{"formula": "TbMo6As2S6", "sg": "R-3", "xc": "r2SCAN", "D_calc [g/cm^3]": 6.39, "energy relative to competing phases [meV atom⁻¹]": 168, "DOS at E_F [per eV per atom]": 0.44}
{"formula": "ZrGeO₄", "sg": "I4₁/amd, tetragonal", "xc": "r2SCAN", "enthalpy of formation [eV atom⁻¹]": -2.78}
{"formula": "BeC₂H₆", "sg": "Ibam, orthorhombic", "xc": "r2SCAN+D3", "atomic volume [Å3/atom]": 7.2}
{"formula": "hafnium cobalt silicide HfCo₂Si₂", "sg": "I4/mmm, tetragonal", "xc": "r2SCAN", "electrical resistivity of a square nanowire 8 nm wide at 300 K (r2SCAN) [μΩ-cm]": 16.2}
{"formula": "barium niobium tungsten selenide BaNb₂WSe₆", "sg": "P-62m, hexagonal", "xc": "r2SCAN+rVV10", "calculated E_P at the smallest direct gap [eV]": 2.89, "calculated absorption onset relative to the band gap [eV]": 0.05}
{"formula": "intermetallic ReZn₆", "sg": "Fm-3m, cubic", "xc": "r2SCAN", "D_calc [g/cm^3]": 9.07, "energy relative to competing phases [meV atom⁻¹]": -90, "cohesive energy [eV atom⁻¹]": 2.44, "DOS at E_F [per eV per atom]": 0.14}
{"formula": "ScInBr6", "sg": "R3", "xc": "r2SCAN+rVV10", "highest Γ-point phonon frequency without LO–TO splitting [cm^-1]": 264, "position of the strongest Raman peak between 120 and 400 cm⁻¹ [cm^-1]": 166, "absolute Raman efficiency of the dominant line in the 120–400 cm⁻¹ window [10⁻⁹ per cm and steradian]": 639.4, "Raman efficiency summed over all non-longitudinal modes between 120 and 400 cm⁻¹ [10⁻⁹ per cm and steradian]": 853.3, "integrated intensity of the strongest Raman peak between 120 and 400 cm⁻¹ relative to the whole spectrum [%]": 55}
{"formula": "Pb₂SnIF₅", "sg": "Cm, monoclinic", "xc": "r2SCAN+rVV10", "total magnetic moment per atom [μB per atom]": 0.00}
{"formula": "LiAu2Al2", "sg": "P-3m1", "xc": "r2SCAN", "atomic volume [Å3/atom]": 16.9}
{"formula": "YZrNbN3", "sg": "P3m1", "xc": "r2SCAN+rVV10", "D_calc [g/cm^3]": 7.17, "energy relative to competing phases [meV atom⁻¹]": 73, "cohesive energy [eV atom⁻¹]": 7.02, "DOS at E_F [per eV per atom]": 0.30}
{"formula": "P₃H₁₂IBr₂", "sg": "R-3c, rhombohedral", "xc": "r2SCAN+rVV10", "D_calc [g/cm^3]": 2.17, "cohesive energy [eV atom⁻¹]": 2.53}
{"formula": "Ca2Nb3O6I", "sg": "P-3c1", "xc": "r2SCAN", "D_calc [g/cm^3]": 4.53, "cohesive energy [eV atom⁻¹]": 6.18}